Crystal	Space group	Method	Result	lab value
Ti8ON7	Fm-3m	r²SCAN	ħΩ_p 4.6 eV; root mean square electron velocity on the Fermi surface 0.45 ×10⁶ m/s; electron–phonon coupling-weighted log-average phonon energy ħω_log 34 meV; Allen–Dynes root-mean-square phonon frequency ω2 42 meV; λ⟨ω²⟩ 1100 meV²; phonon energy at 50% of the integrated e-ph coupling strength λ 31 meV	-
YRhB4	Pbam	GGA-PBEsol	ħΩ_p 3.0 eV; root mean square electron velocity on the Fermi surface 0.40 ×10⁶ m/s; electron–phonon coupling-weighted log-average phonon energy ħω_log 42 meV; Allen–Dynes root-mean-square phonon frequency ω2 54 meV; λ⟨ω²⟩ 1200 meV²; phonon energy at 50% of the integrated e-ph coupling strength λ 48 meV	-
L21 YAg2In	-	r²SCAN	ħΩ_p 4.9 eV; root mean square electron velocity on the Fermi surface 0.74 ×10⁶ m/s; N(EF) for both spins 0.35 per eV per atom; electron–phonon coupling constant λ 0.39; transport e-ph coupling strength (λtr) 0.43; phonon energy at 50% of the integrated transport EPC strength λtr 6.9 meV	-
TmFe4B	P6/mmm	GGA-PBEsol	spin-resolved plasma frequency (majority channel) 2.8 eV; Fermi-level DOS of majority-spin electrons 0.32 per eV per atom; λep for majority-spin carriers 0.23; λtr (majority spin) 0.26; spin-resolved plasma frequency (minority channel) 1.9 eV; N(EF) for minority spin 0.48 per eV per atom	-
C11b tungsten silicide	-	r²SCAN	ħΩ_p 2.7 eV; root mean square electron velocity on the Fermi surface 0.77 ×10⁶ m/s; electron–phonon coupling-weighted log-average phonon energy ħω_log 25 meV; Allen–Dynes root-mean-square phonon frequency ω2 32 meV; λ⟨ω²⟩ 82 meV²; phonon energy at 50% of the integrated e-ph coupling strength λ 24 meV	plasma energy = 1.8 eV (along c, optical)
413 MAX phase AlTi4N3	-	r²SCAN	Drude plasma frequency in the a direction 1.6 eV; c-axis plasma frequency 1.7 eV	-
CuAl2-type Ta2Ni	I4/mcm	PBEsol with spin–orbit coupling	Drude plasma frequency in the a direction 3.4 eV; c-axis plasma frequency 4.2 eV	-
V-phase Sc2AlSi2	-	r²SCAN	Drude plasma frequency in the a direction 3.3 eV; c-axis plasma frequency 3.4 eV	-